DFT results

According to rev-vdW-DF2, Ba<sub>2</sub>P (#225) has a calculated band gap E<sub>g</sub> of 0.00 eV.
According to HSE06, Co<sub>2</sub>La<sub>2</sub>PbSi (#99) has a calculated band gap E<sub>g</sub> of 0.00 eV.
According to M06-SX, indium sesquioxide (#114) has a calculated band gap E<sub>g</sub> of 2.62 eV. In the lab, In2O3 (Ia-3) shows a band gap of 2.8 eV (indirect).
At the HSE03 level, Ga2BP3 (P3m1) shows a calculated band gap E<sub>g</sub> of 1.36 eV.
According to HSEsol, Ru5Ge (P2/m) has a calculated band gap E<sub>g</sub> of 0.00 eV.
At the LDA level, Mg<sub>2</sub>SSe (#122) (-3% biaxial strain in the (001) plane) shows a calculated band gap E<sub>g</sub> of 2.78 eV.
At the r2SCAN+D4 level, CaGa<sub>2</sub>Sr<sub>3</sub> (#123) shows a calculated band gap E<sub>g</sub> of 0.00 eV.
According to r2SCAN+rVV10, Ga<sub>3</sub>NiSc<sub>2</sub> (#156) has a calculated band gap E<sub>g</sub> of 0.00 eV.